At the DFT (r2SCAN) level, Mg1 S6 V2 [C2/m] (remark: without LO-TO splitting) shows a highest Γ-point phonon frequency of 544 cm⁻¹.